DFT results

1. C15 YFe2 in Fd-3m: DFT (PBEsol) minority-spin electron-phonon coupling constant λ 0.32, minority-spin transport electron-phonon coupling constant 0.32